## crystalline HfTaC₂ deposited on a-HfO₂
DFT (r2SCAN) results
remark: a learned potential made the glass
vacuum work function of the separated metal slab: 3.174 eV
work per unit area to separate the interface without relaxation: 2.042 J/m2

## largely disordered CaNb deposited on a-Al₂O₃, with 4.5 interfacial O atoms per nm²
DFT (r2SCAN) results
remark: a learned potential made the glass
vacuum work function of the separated metal slab: 2.856 eV